DFT results

LAK on r2SCAN geometries run on InGaZnO4 in the amorphous state, Zn atom (with a share of the trapped electrons; neighbours O at 1.99, 2.00 and 2.02 Å; nearest metal Ga at 2.44 Å; 1.86 Å from the defect) at an O vacancy holding one H (charge -1; as H on metal; the missing O was bonded to 3 In and 1 Ga; nearest metals Ga at 1.5 Å, Zn at 1.9 Å, Ga at 2.2 Å, Zn at 3.2 Å and Ga at 3.3 Å) (remark: such values missed their lab check; a learned potential made the glass; metals trap two of the electrons, and in HSE06 such forms are almost never as stable as charge +1) finished: quadrupole coupling C_Q of ⁶⁷Zn = -19.1 MHz, field-gradient asymmetry η = 0.46